Calculated properties

1. InAlP2:O (space group P-4m2) with O substituting 6.25% of P, [O_P] = 1.4×10²¹ cm⁻³, ordered alloy supercell, periodic charge-neutral doping, pristine r2SCAN lattice constants, SOC not included: HSE06 on r²SCAN geometries (remark: not checked against measurements) calculated band gap of the undoped host 2.265 eV
2. Pb-doped 4H-SiC (P6₃mc, 1.3×10²¹ cm⁻³, 2.78% of Si sites substituted), uncharged dopants in a regular array, each on a hexagonal site next to 4 carbon atoms, r2SCAN lattice as before doping, 3m symmetry at the dopant, SOC ignored: HSE06 on r²SCAN geometries (remark: not checked against measurements) calculated band gap of the undoped host 3.137 eV
3. HfS2 (P-3m1) with 5.56% of the S sites occupied by As (1.7×10²¹ cm⁻³), layered crystal in bulk form, neutral dopant superlattice, r2SCAN+rVV10 cell parameters of the undoped host, SOC excluded: HSE06 on r²SCAN+rVV10 geometries (remark: not checked against measurements) calculated band gap of the undoped host 1.851 eV, calculated gap between the doped cell's filled and empty bands (at the sampled k-points) 0.401 eV
4. diamond-structure Ge (Fd-3m) in which Se replaces 1.56% of the atoms (N_Se = 6.8×10²⁰ cm⁻³), neutral dopants in a periodic supercell, undoped r2SCAN lattice parameters, without SOC, CBM taken at L: DFT (r2SCAN) (remark: not checked against measurements; the band edge that is followed isn't the host's outermost in this method) calculated band gap of the undoped host 0.448 eV
5. SiGe (F-43m) with a substitutional selenium concentration of 1.5×10²¹ cm⁻³ (6.25% of the germanium sublattice), ordered alloy supercell, periodic charge-neutral doping, pristine r2SCAN lattice constants, SOC not included: LAK on r²SCAN geometries (remark: not checked against measurements) calculated band gap of the undoped host 1.112 eV
6. InGaZnO4 (R3m) with Sb on 25% of the Zn sites (3.1×10²¹ cm⁻³), crystal with Ga and Zn in separate layers, periodic array of neutral dopants, at the undoped r2SCAN lattice, site symmetry 1, no spin-orbit coupling: TASK on r²SCAN geometries (remark: not checked against measurements) calculated band gap of the undoped host 2.669 eV
7. Si3Ge:As (P-4m2, [As] = 3.8×10²⁰ cm⁻³, 1.04% of Si sites), ordered alloy host, neutral periodic dopants, site surrounded by 2 Si and 2 Ge, undoped r2SCAN lattice kept, Wyckoff site symmetry mm2, no SOC: DFT (r2SCAN) (remark: not checked against measurements) calculated band gap of the undoped host 0.553 eV
8. heavily doped AlP (F-43m) with 3.12% substitution of P by Ge ([Ge] = 7.6×10²⁰ cm⁻³), without spin-orbit coupling, r2SCAN cell size and shape kept as before doping, periodically spaced neutral dopants, local point group -43m: HSE06 on r²SCAN geometries (remark: not checked against measurements) calculated band gap of the undoped host 2.285 eV
9. α-Ga2O3 in space group R-3c with Ge on 1.56% of its Ga sites, N(Ge) = 6.5×10²⁰ cm⁻³, periodic charge-neutral doping, pristine r2SCAN lattice constants, SOC not included: LAK on r²SCAN geometries (remark: not checked against measurements) calculated band gap of the undoped host 3.834 eV
10. Cd-doped 4H-SiC (P6₃mc, 1.56% of C sites substituted, 7.6×10²⁰ cm⁻³), uncharged dopants in a regular array, each on a hexagonal site next to 4 silicon atoms, r2SCAN lattice as before doping, 3m symmetry at the dopant, SOC ignored: HSE06 on r²SCAN geometries (remark: not checked against measurements) calculated band gap of the undoped host 3.136 eV
11. BAs (F-43m) with a substitutional carbon concentration of 1.1×10²¹ cm⁻³ (3.12% of the arsenic sublattice), periodic charge-neutral doping, pristine r2SCAN lattice constants, SOC not included: LAK on r²SCAN geometries (remark: not checked against measurements) calculated band gap of the undoped host 1.719 eV
12. AlP (F-43m) with S on 3.12% of the P sites (7.6×10²⁰ cm⁻³), periodic array of neutral dopants, at the undoped r2SCAN lattice, no spin-orbit coupling: TASK on r²SCAN geometries (remark: not checked against measurements) calculated band gap of the undoped host 2.491 eV
13. 2H-MoSe2 (space group P63/mmc) with Br replacing 2.08% of the Se atoms (6.7×10²⁰ cm⁻³), layered crystal in bulk form, neutral dopant superlattice, r2SCAN+rVV10 cell parameters of the undoped host, SOC excluded: HSE06 on r²SCAN+rVV10 geometries (remark: not checked against measurements) calculated band gap of the undoped host 1.388 eV
14. SnO2:I (P42/mnm, 3.12% of the O sublattice, [I] = 1.7×10²¹ cm⁻³), dopants neutral and periodically arranged, cell fixed at undoped r2SCAN, Wyckoff site symmetry m, no SOC: HSE06 on r²SCAN geometries (remark: not checked against measurements) calculated band gap of the undoped host 2.827 eV
15. ZnSe (F-43m) with Ga on 6.25% of the Zn sites (1.4×10²¹ cm⁻³), periodic array of neutral dopants, at the undoped r2SCAN lattice, no spin-orbit coupling: TASK on r²SCAN geometries (remark: not checked against measurements) calculated band gap of the undoped host 2.808 eV
16. diamond-structure Si (Fd-3m) in which Ti replaces 0.781% of the atoms (N_Ti = 3.9×10²⁰ cm⁻³), periodic charge-neutral doping, pristine r2SCAN lattice constants, SOC not included: DFT (r2SCAN) (remark: not checked against measurements) calculated band gap of the undoped host 0.779 eV, calculated gap between the doped cell's filled and empty bands (at the sampled k-points) 0.725 eV
17. SiGe (F-43m) with a substitutional manganese concentration of 1.5×10²¹ cm⁻³ (6.25% of the silicon sublattice), ordered alloy supercell, periodic charge-neutral doping, pristine r2SCAN lattice constants, SOC not included: TASK on r²SCAN geometries (remark: not checked against measurements) calculated band gap of the undoped host 1.106 eV
18. 3C-SiC:Tl (F-43m, [Tl] = 3.0×10²¹ cm⁻³, 6.25% of C sites), periodic charge-neutral doping, pristine r2SCAN lattice constants, SOC not included: TASK on r²SCAN geometries (remark: not checked against measurements) calculated band gap of the undoped host 1.990 eV
19. AlP (F-43m) with a substitutional silicon concentration of 1.5×10²¹ cm⁻³ (6.25% of the aluminum sublattice), periodic charge-neutral doping, pristine r2SCAN lattice constants, SOC not included: DFT (r2SCAN) (remark: not checked against measurements) calculated band gap of the undoped host 1.933 eV
20. Si-doped diamond (Fd-3m) with [Si] = 2.8×10²¹ cm⁻³ (1.56 at.% on C sites), periodic charge-neutral doping, pristine r2SCAN lattice constants, SOC not included: LAK on r²SCAN geometries (remark: not checked against measurements) calculated band gap of the undoped host 4.748 eV
21. Br_Se-substituted γ-InSe (R3m) at an Br fraction of 6.25% on the Se site, 1.1×10²¹ cm⁻³, layered bulk, periodic neutral impurities, site with 3 In neighbors in the layer's upper half (z), cell held at the host r2SCAN+rVV10 lattice, point group 3m at the dopant, SOC neglected: HSE06 on r²SCAN+rVV10 geometries (remark: not checked against measurements) calculated band gap of the undoped host 1.119 eV
22. InGaZnO4 (R3m) with La on 6.25% of the In sites (7.7×10²⁰ cm⁻³), crystal with Ga and Zn in separate layers, periodic array of neutral dopants, at the undoped r2SCAN lattice, no spin-orbit coupling: TASK on r²SCAN geometries (remark: not checked against measurements) calculated band gap of the undoped host 2.672 eV, calculated gap between the doped cell's filled and empty bands (at the sampled k-points) 2.750 eV